Relaxed structures from a DFT study of an O vacancy near the interface of orthorhombic Hf0.5Zr0.5O2(100) on amorphous Al2O3

They can include metastable forms and reference structures, such as a clean host or a free molecule. Learned potentials proposed many of the starting structures, and made any amorphous part.

A periodic cell (Al54Hf25O180Zr25, charge +2), relaxed in r2SCAN:
284
Lattice="11.3069 0 0 0.0483 11.343 0 0 0 24.4208" pbc="T T T"
O 6.198 1.588 0.088
O 7.108 3.962 0.061
O 3.628 8.188 0.104
O 7.508 8.709 0.116
O 4.496 10.771 0.085
O 1.405 3.411 0.177
O 4.691 4.477 0.207
O 8.621 6.125 0.164
O 8.94 2.166 0.448
O 10.078 10.098 0.389
O 11.127 6.461 0.521
O 1.807 10.994 0.536
Zr 6.42 11.09 0.936
Zr 4.14 6.384 1.043
Zr 1.905 1.646 1.147
Zr 8.86 4.26 1.149
Zr 11.09 8.336 1.237
Hf 5.535 3.037 1.447
Hf 1.07 5.069 1.415
Hf 9.86 0.625 1.542
Hf 7.538 7.218 1.5
Hf 3.244 9.732 1.451
O 3.784 1.811 1.808
O 8.165 10.945 1.972
O 10.646 4.023 2.065
O 1.54 8.597 2.07
O 5.923 6.165 2.223
O 9.432 7.92 2.423
O 0.4 1.132 2.5
O 2.789 5.634 2.523
O 5.077 10.209 2.467
O 7.302 3.406 2.562
O 6.062 1.206 2.696
O 3.857 7.992 2.726
O 1.623 3.387 2.783
O 8.361 5.67 2.798
O 10.569 10.265 2.856
O 0.362 6.394 3.11
O 7.083 8.537 3.109
O 2.634 10.932 3.126
O 9.377 1.764 3.207
O 4.868 3.931 3.213
Zr 4.34 0.637 3.709
Zr 8.794 9.656 3.701
Zr 11.137 2.887 3.776
Zr 2.104 7.422 3.78
Zr 6.578 5.122 3.857
Hf 7.542 1.839 4.061
Hf 3.06 4.08 4.1
Hf 9.867 6.369 4.073
Hf 5.311 8.649 4.077
Hf 0.795 10.887 4.09
O 3.156 2.013 4.628
O 7.703 11.11 4.63
O 9.99 4.334 4.667
O 5.426 6.607 4.696
O 0.928 8.85 4.656
O 0.131 1.267 5.136
O 2.395 5.813 5.123
O 9.197 8.091 5.102
O 4.672 10.38 5.123
O 6.925 3.523 5.189
O 5.78 1.295 5.36
O 1.285 3.547 5.402
O 8.08 5.825 5.399
O 3.533 8.117 5.382
O 10.345 10.364 5.434
O 8.831 2.015 5.832
O 4.33 4.28 5.838
O 11.104 6.56 5.83
O 6.605 8.837 5.815
O 2.067 11.07 5.845
Zr 1.93 1.779 6.389
Zr 8.738 4.073 6.407
Zr 4.211 6.35 6.394
Zr 10.985 8.623 6.397
Zr 6.493 10.892 6.37
Hf 9.967 0.604 6.715
Hf 5.483 2.864 6.721
Hf 0.941 5.133 6.71
Hf 7.745 7.414 6.715
Hf 3.236 9.683 6.728
O 3.765 1.709 7.301
O 10.563 3.973 7.322
O 6.07 6.24 7.259
O 1.511 8.573 7.316
O 8.304 10.807 7.313
O 2.702 5.644 7.697
O 0.437 1.091 7.756
O 7.248 3.394 7.771
O 9.502 7.941 7.792
O 5.026 10.183 7.8
O 6.129 1.138 8.018
O 1.594 3.362 8.032
O 8.439 5.659 8.041
O 3.882 7.932 8.001
O 10.633 10.186 8.048
O 9.383 1.751 8.494
O 4.887 3.967 8.479
O 0.347 6.28 8.489
O 7.145 8.504 8.475
O 2.662 10.779 8.52
Zr 4.362 0.572 9.021
Zr 11.103 2.836 9.04
Zr 6.602 5.133 9.009
Zr 2.1 7.371 8.999
Zr 8.822 9.709 9.072
Hf 3.077 3.972 9.321
Hf 0.803 10.796 9.306
Hf 7.573 1.84 9.38
Hf 9.864 6.398 9.372
Hf 5.34 8.593 9.37
O 5.37 6.538 9.828
O 3.158 1.932 9.936
O 10.116 4.384 10.042
O 0.913 8.781 9.976
O 7.662 11.165 9.952
O 2.423 5.691 10.195
O 0.164 1.159 10.343
O 6.991 3.554 10.371
O 9.257 8.112 10.473
O 4.68 10.327 10.505
O 8.046 5.832 10.626
O 5.687 1.357 10.715
O 1.292 3.429 10.691
O 3.492 8.044 10.682
O 10.294 10.413 10.662
O 6.694 8.877 11.02
O 8.886 2.045 11.148
O 4.345 4.189 11.187
O 11.059 6.631 11.309
O 2.047 10.874 11.261
Zr 1.892 1.536 11.544
Zr 8.644 4.096 11.644
Zr 4.11 6.228 11.57
Zr 11.059 8.762 11.697
Zr 6.433 10.899 11.669
Hf 0.77 4.996 11.833
Hf 7.772 7.422 11.898
Hf 10.019 0.627 12.134
Hf 3.358 9.526 12.137
Hf 5.35 2.765 12.229
O 5.917 6.692 12.367
O 2.362 5.859 12.617
O 8.37 10.722 12.584
O 10.429 4.12 12.681
O 3.425 1.951 12.819
O 0.389 1.621 12.939
O 7.104 3.512 13.015
O 1.438 8.505 12.981
O 6.156 0.967 13.213
O 5.135 9.872 13.18
O 11.019 10.394 13.21
O 8.567 5.861 13.32
O 9.677 8.235 13.308
O 3.8 7.671 13.425
O 7.277 8.298 13.718
O 1.353 3.87 13.79
O 9.407 1.983 13.868
Al 10.965 2.952 13.936
Al 2.085 7.024 13.894
Al 5.591 7.704 13.904
Al 8.507 9.535 13.862
O 2.819 10.373 13.957
O 4.419 3.864 14.084
Al 2.892 2.984 14.164
Al 9.947 6.728 14.238
Al 1.109 10.053 14.292
Al 7.924 2.749 14.372
O 0.347 6.297 14.387
Al 6.441 0.319 14.83
O 5.924 6.065 14.814
Al 7.65 5.723 14.907
Al 4.23 9.931 14.995
Al 4.438 5.195 15.208
O 7.899 10.514 15.21
O 2.731 5.874 15.252
Al 1.04 4.887 15.41
O 7.042 1.789 15.493
O 8.153 4.126 15.481
O 5.305 8.511 15.471
O 0.809 0.029 15.596
O 10.847 3.829 15.581
O 2.322 2.613 15.733
O 8.959 6.679 15.718
O 0.881 8.878 15.711
O 5.088 11.302 15.782
Al 1.672 1.26 16.546
O 3.248 9.86 16.51
Al 9.451 3.923 16.72
Al 0.182 10.245 16.792
Al 8.308 10.294 16.932
O 4.423 4.931 16.956
Al 6.161 8.148 16.989
Al 2.167 8.668 17.088
Al 7.365 1.986 17.186
O 1.198 5.236 17.228
O 9.115 2.281 17.341
O 7.914 8.632 17.272
O 9.934 10.814 17.324
O 6.726 6.436 17.363
Al 4.339 10.997 17.469
Al 2.926 5.648 17.598
Al 8.668 6.921 17.646
O 7.359 0.266 17.688
O 2.817 0.716 17.785
O 0.445 1.339 17.842
O 6.475 3.251 17.823
O 3.093 7.374 17.761
Al 5.947 4.873 17.895
O 5.377 9.418 17.916
O 9.17 5.125 17.974
O 10.412 7.279 18.228
O 0.94 9.422 18.162
Al 10.068 1.12 18.363
Al 0.207 5.902 18.574
O 5.105 0.333 18.946
Al 1.678 1.1 19.208
Al 6.917 0.121 19.395
O 3.155 5.363 19.368
Al 0.095 8.377 19.386
O 1.252 7.016 19.491
Al 5.058 9.212 19.614
O 5.884 4.944 19.655
O 8.038 6.819 19.7
O 8.933 0.239 19.815
O 10.236 2.223 19.804
O 1.726 2.865 19.751
O 10.911 4.813 19.825
Al 3.091 7.259 19.83
O 5.048 7.473 19.843
O 3.285 9.201 19.881
Al 9.097 5.175 19.99
O 0.564 11.272 20.1
O 9.857 8.939 20.178
O 6.891 1.639 20.298
O 4.501 2.836 20.329
O 8.133 3.759 20.296
Al 3.103 3.882 20.285
Al 6.359 6.454 20.337
O 6.484 10.048 20.324
Al 4.495 1.081 20.417
Al 0.144 3.267 20.438
O 2.833 0.531 20.462
Al 6.307 3.393 20.485
Al 8.648 2.057 20.617
Al 10.297 10.623 20.696
Al 2.092 10.254 20.763
O 0.857 8.96 21.02
Al 8.931 7.726 21.168
O 9.325 6.02 21.596
O 3.064 7.184 21.81
O 5.048 0.308 21.94
O 2.555 4.308 21.959
O 7.748 8.727 22.043
O 0.255 2.794 22.139
O 6.442 6.254 22.074
Al 6.362 10.303 22.089
O 6.276 3.503 22.288
O 8.771 2.068 22.377
Al 0.287 8.121 22.446
O 2.808 10.13 22.429
O 10.271 10.604 22.435
O 0.48 6.366 22.45
O 5.313 8.907 22.522
Al 2.141 5.915 22.651
Al 3.613 8.58 22.803
Al 1.828 2.996 22.938
O 9.877 8.013 22.924
Al 3.691 0.166 23.098
Al 6.592 7.785 23.109
Al 10.068 6.011 23.316
O 2.762 1.609 23.389
Al 7.344 2.472 23.43
Al 10.209 2.481 23.408
Al 6.063 4.971 23.4
Al 8.852 9.605 23.423
O 7.453 10.895 23.378
O 10.039 4.23 23.783
Al 0.255 10.7 23.834
O 0.826 8.961 23.853
O 11.153 1.12 24.245
O 5.92 6.686 24.326
O 2.412 5.846 24.38

A periodic cell (Al54Hf25O180Zr25, charge +2), relaxed in r2SCAN:
284
Lattice="11.3069 0 0 0.0483 11.343 0 0 0 24.4208" pbc="T T T"
O 6.2 1.588 0.096
O 7.112 3.963 0.067
O 3.626 8.176 0.107
O 7.52 8.698 0.111
O 4.502 10.755 0.092
O 1.408 3.404 0.173
O 4.694 4.473 0.211
O 8.628 6.124 0.163
O 10.08 10.092 0.38
O 8.945 2.17 0.458
O 11.134 6.46 0.513
O 1.819 10.991 0.523
Zr 4.142 6.378 1.045
Zr 6.42 11.095 0.95
Zr 1.909 1.643 1.152
Zr 8.863 4.263 1.154
Zr 11.092 8.33 1.236
Hf 1.074 5.067 1.412
Hf 9.863 0.623 1.549
Hf 5.537 3.039 1.457
Hf 7.541 7.218 1.505
Hf 3.25 9.726 1.46
O 3.788 1.812 1.806
O 8.168 10.942 1.969
O 10.651 4.025 2.062
O 1.542 8.598 2.067
O 5.923 6.167 2.228
O 9.435 7.923 2.423
O 0.403 1.135 2.502
O 2.787 5.639 2.523
O 5.081 10.212 2.475
O 7.304 3.412 2.571
O 6.064 1.21 2.701
O 3.858 7.996 2.73
O 1.625 3.393 2.785
O 8.363 5.674 2.799
O 10.569 10.271 2.854
O 0.362 6.397 3.106
O 7.085 8.539 3.11
O 2.634 10.938 3.12
O 9.379 1.765 3.211
O 4.867 3.935 3.219
Zr 4.34 0.644 3.717
Zr 8.796 9.661 3.707
Zr 11.136 2.895 3.781
Zr 2.103 7.428 3.785
Zr 6.58 5.13 3.864
Hf 7.544 1.848 4.073
Hf 3.059 4.087 4.109
Hf 9.87 6.374 4.079
Hf 5.314 8.655 4.084
Hf 0.794 10.897 4.093
O 3.151 2.021 4.624
O 7.702 11.117 4.627
O 9.983 4.339 4.664
O 5.427 6.612 4.704
O 0.926 8.857 4.651
O 0.129 1.279 5.138
O 2.396 5.824 5.137
O 9.198 8.098 5.103
O 4.672 10.39 5.123
O 6.921 3.534 5.202
O 5.782 1.308 5.364
O 1.286 3.559 5.409
O 8.08 5.835 5.401
O 3.535 8.127 5.38
O 10.346 10.374 5.431
O 8.826 2.026 5.837
O 4.323 4.289 5.848
O 11.106 6.565 5.831
O 6.604 8.846 5.817
O 2.065 11.081 5.84
Zr 1.929 1.791 6.397
Zr 8.734 4.085 6.417
Zr 4.209 6.362 6.403
Zr 10.985 8.634 6.398
Zr 6.493 10.904 6.377
Hf 9.969 0.616 6.719
Hf 5.481 2.877 6.735
Hf 0.945 5.144 6.726
Hf 7.744 7.422 6.723
Hf 3.238 9.697 6.726
O 3.769 1.711 7.284
O 10.564 3.986 7.312
O 6.064 6.25 7.268
O 1.514 8.575 7.304
O 8.307 10.816 7.307
O 2.709 5.658 7.735
O 0.44 1.109 7.759
O 7.247 3.409 7.794
O 9.506 7.952 7.79
O 5.025 10.201 7.796
O 6.132 1.152 8.022
O 1.591 3.388 8.049
O 8.425 5.679 8.04
O 3.881 7.95 7.997
O 10.638 10.204 8.044
O 9.383 1.76 8.496
O 4.875 3.977 8.495
O 0.346 6.287 8.495
O 7.149 8.522 8.478
O 2.661 10.792 8.508
Zr 4.355 0.598 9.02
Zr 6.588 5.15 9.026
Zr 2.096 7.402 9.007
Zr 11.098 2.859 9.051
Zr 8.832 9.722 9.068
Hf 0.806 10.825 9.309
Hf 7.576 1.853 9.392
Hf 3.062 4.027 9.35
Hf 9.858 6.402 9.372
Hf 5.338 8.616 9.368
O 5.369 6.565 9.837
O 3.146 1.975 9.908
O 0.893 8.801 9.946
O 7.674 11.175 9.948
O 10.045 4.37 9.996
O 0.159 1.193 10.347
O 2.388 5.745 10.264
O 6.952 3.557 10.414
O 9.244 8.121 10.466
O 4.696 10.358 10.496
O 8.036 5.839 10.623
O 5.685 1.367 10.698
O 1.286 3.487 10.732
O 3.505 8.092 10.669
O 10.306 10.43 10.666
O 6.671 8.89 11.036
O 8.879 2.038 11.167
O 4.322 4.25 11.197
O 2.067 10.921 11.215
O 11.041 6.622 11.309
Zr 1.893 1.577 11.532
Zr 8.673 4.11 11.647
Zr 4.088 6.297 11.605
Zr 11.059 8.768 11.688
Zr 6.449 10.934 11.67
Hf 0.838 5.076 11.918
Hf 7.753 7.431 11.886
Hf 3.383 9.595 12.12
Hf 10.034 0.621 12.156
Hf 5.402 2.828 12.168
O 5.922 6.667 12.389
O 8.387 10.711 12.59
O 3.475 1.966 12.741
O 10.465 4.11 12.661
O 2.399 5.954 12.741
O 1.5 8.555 12.807
O 0.41 1.604 12.964
O 7.127 3.569 13.021
O 6.261 1.054 13.191
O 5.171 10.016 13.202
O 11.045 10.361 13.239
O 8.565 5.849 13.294
O 9.679 8.229 13.317
O 3.852 7.766 13.424
O 7.272 8.295 13.719
O 1.395 3.855 13.826
O 9.419 1.973 13.869
Al 10.979 2.95 13.928
Al 5.609 7.668 13.939
Al 8.509 9.527 13.871
O 2.837 10.443 13.931
Al 2.102 7.185 14.038
Al 2.94 2.944 14.119
O 4.457 3.833 14.076
Al 9.921 6.702 14.211
Al 7.905 2.706 14.339
O 0.304 6.238 14.308
Al 1.177 9.909 14.264
Al 6.435 0.317 14.789
O 5.927 6.047 14.836
Al 7.649 5.669 14.869
Al 4.242 9.956 14.979
Al 4.454 5.142 15.212
O 7.893 10.512 15.215
O 2.755 5.812 15.321
O 1.541 8.393 15.31
Al 1.022 4.919 15.376
O 7.045 1.77 15.498
O 8.147 4.086 15.463
O 5.307 8.518 15.48
O 2.409 2.372 15.625
O 10.858 3.81 15.581
O 8.944 6.633 15.704
O 0.899 11.067 15.674
O 5.11 11.319 15.79
Al 1.802 1.057 16.451
O 3.283 9.918 16.527
Al 9.441 3.919 16.697
Al 2.24 8.616 16.939
Al 8.24 10.281 16.944
O 4.443 4.873 16.956
Al 6.149 8.124 16.997
Al 7.345 1.981 17.182
O 1.181 5.223 17.204
Al 0.18 10.652 17.201
O 9.102 2.284 17.344
O 7.906 8.603 17.258
O 6.705 6.422 17.39
O 9.815 10.841 17.448
Al 2.931 5.648 17.505
Al 4.389 10.985 17.485
Al 8.645 6.886 17.635
O 7.317 0.271 17.717
O 2.826 0.69 17.83
O 0.413 1.079 17.759
O 3.139 7.37 17.754
O 6.466 3.224 17.872
Al 5.943 4.851 17.915
O 0.883 9.265 17.95
O 5.408 9.421 17.928
O 9.121 5.09 17.97
O 10.386 7.215 18.239
Al 9.963 1.135 18.409
Al 0.225 5.875 18.567
O 5.081 0.318 18.993
Al 1.688 1.079 19.212
O 3.138 5.342 19.305
Al 0.084 8.338 19.336
Al 6.892 0.13 19.427
O 1.259 7.004 19.466
Al 5.061 9.208 19.622
O 1.694 2.843 19.686
O 5.869 4.933 19.676
O 8.028 6.807 19.705
O 10.252 2.212 19.802
O 10.906 4.796 19.812
Al 3.099 7.241 19.77
O 5.047 7.469 19.844
O 8.915 0.257 19.865
O 3.282 9.201 19.853
Al 9.088 5.169 19.978
O 0.553 11.188 19.982
O 9.851 8.925 20.145
Al 3.086 3.875 20.238
O 6.878 1.635 20.339
O 4.477 2.823 20.333
O 8.136 3.745 20.303
Al 6.353 6.446 20.344
O 6.484 10.041 20.34
Al 0.146 3.269 20.446
O 2.79 0.53 20.506
Al 4.465 1.073 20.455
Al 6.297 3.383 20.494
Al 8.641 2.054 20.648
Al 10.291 10.591 20.685
Al 2.104 10.215 20.766
O 0.848 8.942 20.988
Al 8.931 7.714 21.16
O 9.331 6.008 21.588
O 3.066 7.17 21.792
O 2.525 4.292 21.916
O 5.03 0.29 21.958
O 7.754 8.719 22.04
O 0.261 2.771 22.134
O 6.446 6.247 22.079
Al 6.357 10.296 22.105
O 6.273 3.498 22.296
O 8.777 2.068 22.397
O 0.482 6.358 22.44
Al 0.294 8.113 22.432
O 2.811 10.098 22.427
O 10.3 10.604 22.419
O 5.317 8.892 22.527
Al 2.143 5.904 22.633
Al 3.619 8.55 22.804
Al 1.833 2.988 22.937
O 9.883 8.01 22.904
Al 3.673 0.141 23.117
Al 6.602 7.776 23.112
Al 10.072 6.006 23.31
O 2.763 1.601 23.387
Al 7.346 2.473 23.442
Al 10.215 2.478 23.424
Al 6.065 4.968 23.406
Al 8.853 9.595 23.424
O 7.458 10.89 23.38
O 10.048 4.228 23.783
O 0.826 8.953 23.843
Al 0.26 10.694 23.836
O 11.154 1.114 24.251
O 5.924 6.681 24.33
O 2.42 5.829 24.364

A periodic cell (Al54Hf25O180Zr25), relaxed in r2SCAN:
284
Lattice="11.3069 0 0 0.0483 11.343 0 0 0 24.4208" pbc="T T T"
O 7.115 3.957 0.01
O 6.2 1.597 0.074
O 3.619 8.187 0.11
O 7.511 8.71 0.125
O 4.486 10.787 0.091
O 1.381 3.409 0.156
O 4.698 4.485 0.222
O 8.621 6.126 0.155
O 10.083 10.084 0.38
O 9.024 2.186 0.524
O 11.132 6.452 0.516
O 1.814 10.984 0.527
Zr 6.436 11.092 0.922
Zr 4.144 6.392 1.05
Zr 1.918 1.651 1.126
Zr 8.87 4.253 1.135
Zr 11.109 8.325 1.221
Hf 1.079 5.071 1.412
Hf 9.888 0.617 1.543
Hf 5.549 3.043 1.451
Hf 7.554 7.218 1.503
Hf 3.26 9.737 1.456
O 3.795 1.825 1.797
O 8.176 10.953 1.965
O 10.655 4.051 2.074
O 1.559 8.593 2.062
O 5.937 6.168 2.228
O 9.451 7.923 2.414
O 0.425 1.139 2.492
O 7.318 3.413 2.548
O 2.804 5.64 2.525
O 5.103 10.212 2.464
O 6.076 1.22 2.696
O 3.878 7.999 2.731
O 1.641 3.399 2.779
O 8.378 5.674 2.8
O 10.592 10.268 2.857
O 0.386 6.404 3.106
O 7.108 8.54 3.113
O 2.658 10.939 3.123
O 9.407 1.757 3.226
O 4.888 3.938 3.217
Zr 4.364 0.644 3.715
Zr 8.818 9.661 3.705
Zr 11.155 2.897 3.777
Zr 2.126 7.432 3.787
Zr 6.602 5.131 3.864
Hf 7.569 1.845 4.067
Hf 3.082 4.09 4.108
Hf 9.893 6.371 4.073
Hf 5.339 8.66 4.084
Hf 0.817 10.902 4.093
O 3.186 2.024 4.621
O 0.959 8.866 4.647
O 7.727 11.119 4.625
O 10.012 4.34 4.664
O 5.46 6.619 4.701
O 0.163 1.282 5.131
O 2.429 5.827 5.133
O 9.23 8.098 5.093
O 4.704 10.396 5.122
O 6.954 3.534 5.187
O 5.815 1.31 5.373
O 1.323 3.558 5.411
O 8.112 5.835 5.402
O 3.571 8.131 5.382
O 10.375 10.376 5.43
O 8.854 2.027 5.835
O 4.361 4.293 5.844
O 11.143 6.567 5.82
O 6.638 8.853 5.814
O 2.102 11.085 5.837
Zr 1.971 1.793 6.405
Zr 8.764 4.085 6.422
Zr 4.25 6.368 6.411
Zr 11.023 8.635 6.402
Zr 6.526 10.909 6.389
Hf 10.001 0.621 6.719
Hf 5.514 2.882 6.747
Hf 0.982 5.15 6.728
Hf 7.78 7.427 6.724
Hf 3.278 9.702 6.736
O 3.806 1.721 7.298
O 10.6 3.99 7.305
O 6.102 6.255 7.264
O 1.56 8.576 7.291
O 8.337 10.829 7.314
O 0.475 1.115 7.738
O 2.751 5.664 7.725
O 7.28 3.413 7.777
O 9.545 7.95 7.771
O 5.068 10.207 7.803
O 6.166 1.157 8.046
O 8.461 5.681 8.043
O 3.93 7.958 8.004
O 10.677 10.206 8.027
O 1.633 3.395 8.062
O 9.422 1.764 8.492
O 4.918 3.988 8.502
O 0.393 6.286 8.477
O 7.189 8.527 8.468
O 2.709 10.81 8.499
Zr 6.645 5.158 9.046
Zr 2.147 7.393 9.014
Zr 4.406 0.596 9.059
Zr 11.133 2.866 9.059
Zr 8.876 9.726 9.079
Hf 0.849 10.831 9.295
Hf 7.625 1.854 9.417
Hf 3.112 4.019 9.372
Hf 9.909 6.388 9.379
Hf 5.4 8.613 9.391
O 5.421 6.566 9.84
O 3.204 1.981 9.938
O 0.95 8.814 9.909
O 10.062 4.353 9.993
O 7.736 11.181 9.989
O 0.222 1.199 10.304
O 2.467 5.746 10.264
O 7.046 3.581 10.376
O 9.323 8.12 10.423
O 4.775 10.349 10.512
O 10.319 10.45 10.628
O 5.756 1.366 10.734
O 1.329 3.495 10.749
O 8.1 5.877 10.665
O 3.562 8.082 10.659
O 6.799 8.912 11.029
O 8.912 2.028 11.182
O 4.402 4.252 11.221
O 11.133 6.592 11.231
O 2.135 10.926 11.18
Zr 1.888 1.562 11.55
Zr 4.162 6.299 11.629
Zr 8.69 4.123 11.678
Zr 11.099 8.77 11.653
Zr 6.546 10.897 11.739
Hf 0.869 5.07 11.944
Hf 7.89 7.494 11.965
Hf 3.417 9.567 12.111
Hf 10.012 0.586 12.197
Hf 5.37 2.775 12.223
O 5.991 6.793 12.371
O 3.469 1.96 12.746
O 10.506 4.098 12.658
O 8.472 10.671 12.75
O 2.465 5.881 12.759
O 1.551 8.505 12.755
O 0.385 1.615 12.951
O 7.121 3.52 13.006
O 11.179 10.358 13.079
O 6.192 1.002 13.233
O 9.715 8.149 13.155
O 5.218 9.876 13.188
O 8.594 5.823 13.323
O 3.869 7.728 13.403
O 7.404 8.271 13.85
O 9.405 2 13.916
O 1.41 3.81 13.943
Al 5.655 7.79 13.91
O 2.86 10.427 13.898
Al 10.981 2.953 13.965
Al 2.144 7.16 14.014
Al 2.931 2.832 14.208
O 4.436 3.764 14.16
Al 8.718 9.518 14.202
Al 1.198 9.884 14.213
O 0.319 6.238 14.264
Al 9.938 6.748 14.253
Al 7.885 2.735 14.387
O 5.891 6.075 14.785
Al 6.355 0.368 14.87
Al 7.619 5.739 14.865
Al 4.202 9.957 15.017
Al 4.445 5.154 15.203
O 2.747 5.819 15.345
O 1.579 8.368 15.256
O 7.676 10.559 15.285
Al 0.991 4.95 15.388
O 6.958 1.845 15.539
O 2.388 1.985 15.539
O 8.059 4.141 15.47
O 5.271 8.536 15.485
O 10.789 3.9 15.573
O 0.744 10.933 15.638
O 8.945 6.616 15.739
O 4.96 0.011 15.81
Al 1.652 0.826 16.517
O 3.205 9.928 16.516
Al 10.859 9.898 16.476
Al 9.369 3.998 16.677
Al 2.149 8.641 16.932
Al 8.253 10.313 16.944
O 4.433 4.891 16.956
Al 6.122 8.167 16.998
Al 7.321 1.99 17.231
O 1.155 5.242 17.21
O 9.076 2.341 17.269
O 7.85 8.64 17.347
O 6.66 6.452 17.362
Al 2.912 5.677 17.487
O 9.831 10.937 17.512
Al 4.316 10.99 17.499
O 0.497 1.449 17.732
Al 8.58 6.907 17.657
O 7.313 0.294 17.771
O 3.064 7.399 17.76
O 0.65 9.167 17.761
O 2.771 0.597 17.883
Al 5.938 4.87 17.904
O 5.318 9.421 17.913
O 6.436 3.221 17.965
O 8.96 5.088 17.994
Al 10.149 1.236 18.165
O 10.311 7.139 18.296
Al 0.213 5.858 18.606
O 5.05 0.277 19.011
Al 1.64 1.102 19.18
O 3.086 5.359 19.3
Al 11.331 8.36 19.281
Al 6.896 0.091 19.48
O 1.202 7.018 19.489
Al 4.976 9.243 19.602
O 5.839 4.978 19.663
O 7.954 6.828 19.717
O 10.159 2.084 19.762
O 1.65 2.854 19.752
O 10.833 4.723 19.767
Al 3.037 7.267 19.755
O 3.2 9.222 19.835
O 4.968 7.499 19.854
Al 9.021 5.146 19.951
O 0.52 11.211 19.981
O 8.7 0.148 20.138
O 9.818 8.919 20.137
Al 3.029 3.892 20.241
O 4.426 2.846 20.289
O 8.106 3.699 20.312
Al 6.286 6.489 20.345
Al 4.444 1.092 20.439
O 6.767 1.637 20.357
Al 0.046 3.185 20.404
Al 6.251 3.391 20.409
O 6.402 9.996 20.353
O 2.757 0.569 20.528
Al 8.564 1.959 20.647
Al 2.041 10.263 20.747
Al 10.23 10.61 20.662
O 0.816 8.957 20.966
Al 8.892 7.712 21.127
O 9.306 6.006 21.557
O 3.029 7.183 21.804
O 2.501 4.299 21.937
O 5.01 0.309 21.964
O 0.187 2.751 22.116
O 6.403 6.278 22.079
O 7.74 8.721 22.05
Al 6.328 10.299 22.099
O 6.175 3.547 22.241
O 8.701 2.079 22.419
O 0.459 6.359 22.437
Al 0.267 8.121 22.398
O 2.777 10.11 22.419
O 10.301 10.572 22.417
Al 2.12 5.909 22.641
O 5.291 8.907 22.565
Al 3.585 8.564 22.8
Al 1.769 2.978 22.904
O 9.866 7.993 22.906
Al 3.645 0.151 23.099
Al 6.584 7.796 23.121
Al 7.212 2.511 23.325
Al 10.053 6.01 23.282
O 2.726 1.608 23.387
Al 10.165 2.468 23.428
Al 6.039 4.994 23.39
Al 8.855 9.592 23.403
O 7.436 10.882 23.382
O 10.033 4.232 23.766
O 0.821 8.936 23.825
Al 0.256 10.68 23.814
O 11.154 1.097 24.224
O 5.922 6.691 24.338
O 2.42 5.842 24.372
